Computed values

Within r²SCAN+rVV10, a NbAs(001) (I41md)/Ag2BaS2(10-11) (P-3m1) stack (remark: this method failed a lab check: work of separation) is found to have an ideal work of separation of 0.55 J m-2. a MgSe(100) (Fm-3m)/K3AuO(100) (Pm-3m) stack was studied in r²SCAN+rVV10, where its ideal work of separation equals 1.14 J m-2, its minimum atom–atom distance between film and substrate equals 1.98 Å and its interface dipole equals 3.66 eV.